Simulation summary

Compound  Space group  Theory  Calculated least direct gap [eV]  Calculated band gap with spin-orbit coupling [eV]
LiClF  P-1  HSE06 hybrid DFT  4.77  4.72
FeAuBr3Cl  P1, #1  HSE06 hybrid DFT  2.09  1.94